Calculated properties

* monoclinic InAlO3 (Cc), (010) slab, film thickness 12.3 Å: HSE06@PBE ionisation energy 7.86 eV
* chalcopyrite silver indium diselenide (I-42d), (110) slab, film thickness 8.8 Å: DFT (PBE) ionisation energy 5.61 eV
* Sc2AlN3, (10-10) film, ~8 Å thick ({211} of the parent cubic lattice), outermost Sc replaced by Y: r²SCAN+rVV10 ionisation energy 3.16 eV
* tetragonal ScInN2 (I4_1/amd), (001) slab, film thickness 9.1 Å: optB88-vdW ionisation energy 4.07 eV
* rhombohedral GeSb2Te4 (GST124) (R3m), sheet, 2 monolayers: r2SCAN meta-GGA (remark: doubtful) ionisation energy 5.19 eV
* cubic sodium thioantimonate, (001) slab, film thickness 14.2 Å: r2SCAN meta-GGA ionisation energy 6.48 eV
* rock-salt NaF (Fm-3m), (001) surface, 11.6 Å film: DFT (PBEsol) ionisation energy 6.82 eV
* trigonal ZnSnAs2 (zinc tin arsenide) (P3m1), (11-20) slab, film thickness 6.3 Å: HSEsol ionisation energy 5.56 eV
* hexagonal InS (indium monosulfide) (P6_3/mmc), sheet, 3 monolayers: PBE+D3(BJ) ionisation energy 5.99 eV
* Al2SeS, P substituting for Se in a sheet, 1 in 9: PBE+D3(BJ) ionisation energy 5.58 eV
* rhombohedral Sb2SSeTe (R3m), sheet, 2 monolayers: HSE06@PBE (remark: doubtful) ionisation energy 5.97 eV
* tetragonal HfO2 (hafnium dioxide) (P4_2/nmc), (100) slab, film thickness 16.0 Å: HSE06@PBE ionisation energy 6.72 eV
* monoclinic W2Se3Te (C2/m), sheet, 2 monolayers: r²SCAN+D3(BJ) ionisation energy 5.33 eV
* cubic gallium(III) arsenide, (110) slab, film thickness 4.1 Å: MS2 ionisation energy 5.42 eV [experiment: ionisation energy = 5.5 eV (zinc blende, single crystal, (110) face, cleaved in UHV)]
* InGaAlN3 (P21), (001) surface, 9.8 Å film: DFT-LDA ionisation energy 6.33 eV
* rhombohedral GeCr2SiTe6 (R3), sheet, 4 monolayers: vdW-DF2 ionisation energy 4.97 eV
* 1T-HfS2 (P-3m1), sheet, 1 layer: optB88-vdW ionisation energy 6.62 eV
* KYS2 (R-3m), (11-20) surface, 6.1 Å film: DFT (PBE) ionisation energy 4.27 eV
* trigonal WSSe (P-3m1), sheet, 3 monolayers: DFT (PBE) (remark: doubtful) ionisation energy 5.17 eV
* rhombohedral MgZnO2 (R-3m), (11-20) slab, film thickness 6.0 Å: PBE0@PBE ionisation energy 6.68 eV
* rhombohedral GeSb2Se2Te2 (R3m), sheet, 2 monolayers: optB88-vdW (remark: doubtful) ionisation energy 4.85 eV
* monoclinic Sb4S3Te3 (Cm), sheet, 1L: PBE+D3(BJ) (remark: doubtful) ionisation energy 4.91 eV
* trigonal HfPt2S6 (P-31m), sheet, 2 monolayers: r²SCAN+D3(BJ) ionisation energy 6.33 eV
* trigonal Ga2AlN3 (P3m1), (11-20) slab, film thickness 7.9 Å: PBE0@PBE ionisation energy 6.90 eV